Computed values

DFT-PBEsol run on tetragonal neptunium hexaboride [P4/mmm, no. 123] finished: incompressibility = 182 GPa
PET-OMat-S (machine-learned potential) run on rhombohedral CaHgAl4Ge2 [R-3m, no. 166] finished: incompressibility = 53 GPa